Formula	Symmetry	Case	Theory	Remark	Result
Ba3(BO3)2	No. 167	hole transport	r2SCAN + spin-orbit coupling	The holes are so heavy that they may hop rather than move in bands, which the calculation assumes	(PF/τ)_max (300 K) 11 ×10¹⁰ W/(m K² s); (PF/τ)_max (600 K) 16 ×10¹⁰ W/(m K² s); (PF/τ)_max (900 K) 16 ×10¹⁰ W/(m K² s)
MgHgS2	Cm	holes	r2SCAN + spin-orbit coupling	-	peak thermoelectric power factor per relaxation time at 300 K for a thermopower magnitude of 100 μV/K or more 8.0 ×10¹⁰ W/(m K² s)
BaCa2P2	P-3m1	electrons	r2SCAN + spin-orbit coupling	-	(PF/τ)_max (300 K) 11 ×10¹⁰ W/(m K² s); (PF/τ)_max (600 K) 29 ×10¹⁰ W/(m K² s); (PF/τ)_max (900 K) 48 ×10¹⁰ W/(m K² s)
BaTi5O11	No. 14	electrons as charge carriers	hybrid DFT (HSE06)	-	(PF/τ)_max (300 K) 5.4 ×10¹⁰ W/(m K² s); (PF/τ)_max (600 K) 8.7 ×10¹⁰ W/(m K² s); (PF/τ)_max (900 K) 9.6 ×10¹⁰ W/(m K² s)